First-principles data

AgCa2IO6 in No. 146 / DFT-PBEsol / formation energy -1.57 eV/atom
C7Si4Zr3 in No. 160 / AM05 (remark: doubtful: it includes the strain energy of another functional's geometry) / formation energy -0.02 eV/atom
Mo3Au2 in I4/mmm / SevenNet-l3i5 (machine-learned potential) / formation energy 0.17 eV/atom
Al4InN5 in No. 119 / hybrid DFT (HSE06) / formation energy -1.13 eV/atom
BaAu2Ga2 in I4/mmm / hybrid DFT (HSE06) (remark: doubtful: it includes the strain energy of another functional's geometry) / formation energy -0.56 eV/atom
Mg2O5Zn3 in No. 166 / DFT (r2SCAN) / formation energy -2.15 eV/atom
NZr6 in No. 162 / SCAN / formation energy -0.60 eV/atom
FSiSr in No. 166 / DFT (r2SCAN) / formation energy -2.29 eV/atom